DFT results

Q: What does r²SCAN give for Sc2Cu5Al5 (space group Pmmm, no. 47)?
A: The ε″ (interband, 3 eV) is 17 and the ε″ (interband, 5 eV) is 7.5.

Task: estimate the r²SCAN result for Mg5Au6Sn (space group Cmmm, no. 65).
Answer: ε″ (interband, 0.5 eV) 119, ε″ (interband, 0.75 eV) 87, ε″ (interband, 1 eV) 69, ε″ (interband, 1.25 eV) 40, ε″ (interband, 1.5 eV) 29 and ε″ (interband, 2 eV) 17

Task: estimate the r²SCAN result for TaRh6Sn (space group P4/mmm, no. 123).
Answer: ε″ (interband, 3 eV) 24 and ε″ (interband, 5 eV) 8.2

Task: estimate the r²SCAN result for Fe3Se4 (space group C2/m, no. 12).
Answer: ε″ (interband, 0.5 eV) 38, ε″ (interband, 0.75 eV) 16, ε″ (interband, 1 eV) 18, ε″ (interband, 1.25 eV) 15, ε″ (interband, 1.5 eV) 13 and ε″ (interband, 2 eV) 13